[r2SCAN+rVV10] (101) surface of α-cristobalite SiO₂ with a single-silanol density of 4.9 nm⁻², etch step (*NH)2(*O)SiF + HF(g) → (*NH)2SiF2 + *OH (HF breaking the Si-O back bond; NH in place of two of the site's O neighbours), lateral cell size: 1.63 nm² (remark: this method missed its lab check on barriers): activation energy from the adsorbed state = 1.68 eV, ΔE‡ measured from the separated reactants = 0.99 eV, activation energy of the reverse reaction = 1.17 eV